Simulation summary

r2SCAN+rVV10 predicts that the reaction Ta-O + HF → Ta-F + H-O of one molecule with one Ta-O bond in non-crystalline Ta2O5 (one representative site, d(Ta–O) = 1.84 Å, ∠Ta–O–Ta = 145°, attacked Ta bound to 6 O, leaving O to 2 Ta) (remark: a learned potential made the glass; other bonds change too; the attacked bond doesn't fully break; a higher saddle may lie on the way) has a ΔZPE‡ relative to the separated gas molecule and glass host of 0.04 eV.

r2SCAN+rVV10 predicts that the reaction Ti-O + H2O → Ti-OH + H-O of one molecule with one Ti-O bond in non-crystalline SrTiO3 (at a representative 1.78 Å Ti–O bond, attacked Ti coordinated by 4 O, leaving O by 1 Ti and 3 Sr at 99°, 108° and 133° to the bond) (remark: a learned potential made the glass; other bonds change too; the attacked bond doesn't fully break) has a ΔZPE‡ relative to the separated gas molecule and glass host of 0.04 eV and a ZPE correction to the reaction energy (from the gas-phase molecule and pristine glass) of 0.08 eV.

r2SCAN+rVV10 gives the reaction B-O + H2 → B-H + H-O of one molecule with one B-O bond in borophosphosilicate glass (Si28B6P4O75, B:P:Si = 3:2:14) (attack on B with 3 O ligands, at one bond of length 1.37 Å selected for a low TS, leaving O attached to 1 B and 1 Si at 129° relative to the bond) (remark: the glass is a bond-switching model; the highest of 2 saddles) a ΔZPE‡ relative to the separated gas molecule and glass host of 0.13 eV.

r2SCAN+rVV10 predicts that the reaction Al-O + HF → Al-F + H-O of one molecule with one Al-O bond in amorphous Al2SiO5 (at one 1.72 Å bond picked for a low transition state, with the attacked Al bonded to 4 O, and the leaving O to 1 Si and 1 Al at an angle of 121° to the bond) (remark: a learned potential made the glass; the attacked bond doesn't fully break) has a ΔZPE‡ relative to the separated gas molecule and glass host of 0.01 eV.

r2SCAN+rVV10 gives the reaction Hf-O + H2 → Hf-H + H-O of one molecule with one Hf-O bond in amorphous HfSiO4 (at one 2.24 Å bond picked as typical, with the attacked Hf bonded to 6 O, and the leaving O to 1 Si and 2 Hf at angles of 104° and 127° to the bond) (remark: a learned potential made the glass; the attacked bond doesn't fully break) a ΔZPE‡ relative to the separated gas molecule and glass host of 0.15 eV.

r2SCAN+rVV10 predicts that the reaction C2H5O* + H2 → EtOH + H* at a full inhibitor layer of ethanol (bound by EtOH + OH* → C2H5O* + H2O; 5.6 per nm²) on Cu2O(100) with 5.6×10¹⁴ cm⁻² bridging OH (copper native oxide model) (surface cell area 1.43 nm²) has a zero-point vibrational energy (ZPVE) correction to the transition-state energy vs separated reactants of 0.11 eV.

r2SCAN+rVV10 gives the reaction Si-OH + HF → Si-F + H2O of one molecule with one Si-OH bond in Si36O75H6 model of amorphous SiO2 with a 1:6 OH-to-Si ratio (attack at Si in 4-fold O coordination, leaving O attached to 1 H and 1 Si with a bond angle of 118°, at one 1.62 Å bond selected for a low-energy TS) (remark: the glass is a bond-switching model; the highest of 2 saddles) a ΔZPE‡ relative to the separated gas molecule and glass host of 0.04 eV.

r2SCAN+rVV10 gives the reaction B-N + HF → B-F + H-N of one molecule with one B-N bond in non-crystalline SiBCN with 8 atom % H (represented by Si28B24N54C8H10) (scission of one typical 1.46 Å bond, first shell of attacked B: 3 N, of departing N: 1 B + 2 Si, N-centered angles involving this bond 81° and 83°) (remark: the glass is a bond-switching model; this glass's gap and easiest reactions may be those of defects; the highest of 2 saddles; a higher saddle may lie on the way) a ΔZPE‡ relative to the separated gas molecule and glass host of 0.02 eV.

r2SCAN+rVV10 predicts that the reaction Si-O + H2O → Si-OH + H-O of one molecule with one Si-O bond in non-crystalline La2Si2O7 (scission of one typical 1.6 Å bond, first shell of attacked Si: 4 O, of departing O: 1 Si + 2 La, O-centered angles involving this bond 124° and 134°) (remark: a learned potential made the glass; other bonds change too; the highest of 3 saddles; rough, as the saddle's unstable mode wasn't resolved; a higher saddle may lie on the way) has a ΔZPE‡ relative to the separated gas molecule and glass host of 0.10 eV.

r2SCAN+rVV10 predicts that the reaction Si-H + H2 → Si-H + H2 of one molecule with one Si-H bond in hydrogenated silicon nitride glass (SiN:H, H atomic fraction 20%) represented by Si44N62H26 (cleavage of one typical 1.47 Å bond between the attacked Si (bonded to 1 H, 3 N) and H (bonded to 1 Si)) (remark: the glass is a bond-switching model; other bonds change too) has a ΔZPE‡ relative to the separated gas molecule and glass host of 0.12 eV.

r2SCAN+rVV10 predicts that the reaction Al-O + HF → Al-F + H-O of one molecule with one Al-O bond in non-crystalline Al2O3 (local geometry of one bond selected for a low transition state: length 1.88 Å, Al–O–Al angles involving it 94° and 131°, 5 O nearest neighbours at the attacked Al, 3 Al at the leaving O) (remark: a learned potential made the glass) has a ΔZPE‡ relative to the separated gas molecule and glass host of 0.02 eV.

r2SCAN+rVV10 gives the etch step (*Ge)3GeF + HF(g) → (*Ge)2GeF2 + *GeH (HF breaking the Ge-Ge back bond) on F-terminated Ge(111) (one F per surface Ge atom) (cell area 1.25 nm²) (remark: a structure isn't fully relaxed) a change in zero-point energy from the separated reactants to the transition state of -0.07 eV, a zero-point contribution to the adsorption energy of the reactant of 0.08 eV and a ΔZPE_rxn (separated reactants → product) of 0.01 eV.